PBEsol gives a neutral Ti-on-K antisite defect (site 1 of 2) in trigonal K$_{3}$TiTa$_{2}$O$_{9}$ (P-3m1) (30-atom supercell, referenced to the pure elements) a formation energy of -3.69 eV.
HSE06 gives a Te(Pb)× center in CdPbSeTe (R3m) (28-atom supercell, referenced to the pure elements) (remark: doubtful: it includes the strain energy of another functional's geometry) a formation energy of 3.37 eV.
HSE06 gives an Au(Rh)× center in Au2RhSc3 (P4/mmm) (24-atom supercell, referenced to the pure elements) (remark: doubtful: it includes the strain energy of another functional's geometry) a formation energy of 0.99 eV.
AM05 predicts that an Au(Sb)× center (site 3 of 3) in Au5Sb3 (Pmm2) (gold-rich, 32 atoms/cell) (remark: doubtful: it includes the strain energy of another functional's geometry) has a formation energy of 0.53 eV.